Calculated properties

Q: What does GGA-PBEsol give for SrO2 [C2/c] (P = 5 GPa)?
A: The lowest optical phonon at the zone centre (negative if imaginary) is 43.43 cm⁻¹.

Task: estimate the r²SCAN result for Au2Ge2BiSb [Pm].
Answer: lowest optical phonon at the zone centre (negative if imaginary) 38.03 cm⁻¹

Task: estimate the HSE12+SOC result for AlB2-type ZrB2 [P6/mmm].
Answer: lowest optical phonon at the zone centre (negative if imaginary) 475.4 cm⁻¹

Task: estimate the HSE result for Zr2Al [I4/mcm] (uniaxially strained by +4.5% along [100]).
Answer: lowest optical phonon at the zone centre (negative if imaginary) 80.85 cm⁻¹

Task: estimate the r2SCAN+D3(BJ) result for Pt4S2Se5Te [P3m1] (ε_biax = +1% in the (0001) plane).
Answer: lowest optical phonon at the zone centre (negative if imaginary) 22.37 cm⁻¹

Task: estimate the GGA-PBEsol result for Na2LiN9 [C2/m].
Answer: lowest optical phonon at the zone centre (negative if imaginary) 78.20 cm⁻¹, mean electronic relative permittivity 2.537 and long-wavelength refractive index (mean over directions) 1.593

Task: estimate the PET-OMat-S (machine-learned potential) result for Sn3Si2 [R-3m].
Answer: lowest optical phonon at the zone centre (negative if imaginary) 32.02 cm⁻¹

Task: estimate the HSE result for Ag2CdGeS4 [I-42m] (+1% uniaxial strain along [100]).
Answer: lowest optical phonon at the zone centre (negative if imaginary) 41.65 cm⁻¹